Computed values

Al₇Ag₅Ba (Imm2) by r2SCAN => formation energy -0.1 eV/atom
NiGeO₃ (C2/c) by r²SCAN+U+rVV10 => formation energy -1.7 eV/atom
V₂Nb₂C₃ (C2/m) by r2SCAN => formation energy -0.7 eV/atom
α-lithium gallate by HSE06+D3 => formation energy -2.2 eV/atom
Mg₇CuCa₂₄O₃₂ (Fmmm) by r²SCAN0 => formation energy -3.0 eV/atom
Ni₁₅NbSi₂₄ (P3m1) by r2SCAN => formation energy -0.3 eV/atom
Ge₄Te₃Se (R3m) by r²SCAN+rVV10 => formation energy -0.1 eV/atom
cubic double perovskite barium magnesium tungstate by r²SCANh => formation energy -3.0 eV/atom